DFT results

We ran ωB97X-D3(BJ) on the reactant complex (Mo(CO)5 + SiH(OSiH3)3 → MoH(Si(OSiH3)3)(CO)5, gas phase) (singlet; second reactant: a molecular model of a hydride; surface modeled: silica) and found that its hydrogen–silicon distance for the bond that the reaction cleaves is 1.46 angstrom, its Mayer bond index of the H-Si bond that the reaction cleaves is 1.00, its r_Mo–H (bond formed during the reaction) is 3.45 angstrom, its Mo–H Mayer BO (bond made in the reaction) is 0.00, its r_Mo–Si (bond formed during the reaction) is 3.37 angstrom and its Mo–Si Mayer BO (bond made in the reaction) is 0.00.